According to r2SCAN, Al substituting for Si (9-fold site) in PdNi2Si4 (R-3m) (1 in 16) has a density of states within about 0.4 eV of the Fermi energy of 0.265 states/eV per atom.

According to HSE06, Sr<sub>2</sub>ZnNAs (P2<sub>1</sub>/m, monoclinic) has a computed energy gap of 1.53 eV.

At the PBEsol level, a neutral Mg-on-Si antisite (4-fold site) in Ba2MgAu4Si3 (P-4m2) (40-atom cell, from the pure elements) shows an E<sub>f</sub> of 0.05 eV.

According to N12, neutral Sn on the Ge site (site 2 of 2) in ordered Sn<sub>0.5</sub>Ge<sub>2.5</sub>N<sub>4</sub> (I-4, tetragonal) (28-atom cell, chemical potentials of the pure elements) (remark: doubtful: it includes the strain energy of another functional's geometry) has an E<sub>f</sub> of 0.52 eV.